## AlNaGeO₄ [Cmc2₁]
r²SCAN results
energy of formation: -2.28 eV per atom

## AgAuBr4 [I4/mcm]
rev-vdW-DF2 results
energy of formation: -0.15 eV per atom

## MnCrNa₂As₂ [Pccm]
r²SCAN results
energy of formation: -0.55 eV per atom

## CoEuCa₂O₅ [P4mm]
r²SCAN results
energy of formation: -2.63 eV per atom

## Zr2Co17 [R-3m]
GGA-PBE results
energy of formation: -0.10 eV per atom

## CuHg2GaTe4 [I-42m]
r²SCAN+rVV10 results
energy of formation: -0.23 eV per atom

## tetragonal GdO₂H
r²SCAN results
energy of formation: -2.79 eV per atom

## Nb₃C₂ [P3̄m1]
r²SCAN results
energy of formation: -0.58 eV per atom

## Ni₂Ra₆O₉ [I4/m]
r²SCAN+U results
energy of formation: -2.19 eV per atom

## PtMnO₄ [I4₁md]
r²SCAN results
energy of formation: -1.30 eV per atom

## Li₄Ca₃O₈B₂ [C2/m]
r²SCAN results
energy of formation: -2.71 eV per atom

## Nb₄MnN₅ [Cmcm]
r²SCAN results
energy of formation: -1.18 eV per atom

## Fe₃Si [Pm3̄m]
r²SCAN results
energy of formation: -0.20 eV per atom
lab value: Fe3Si (Fm-3m): formation enthalpy = -93.8 kJ/mol (298 K)

## ErFe2B2 [I4/mmm]
GGA-PBE results
energy of formation: -0.46 eV per atom

## AlPO4 [R-3]
r²SCAN+rVV10 results
energy of formation: -2.85 eV per atom
lab value: AlPO4 (phase not stated): formation enthalpy = -1733.8 kJ/mol (single crystal, 298 K)

## MnN₂H₆I₂ [Pbam]
r²SCAN+rVV10 results
energy of formation: -0.58 eV per atom
lab value: MnN2H6I2 (phase not stated): formation enthalpy = -124.7 kcal/mol (single crystal, 298 K)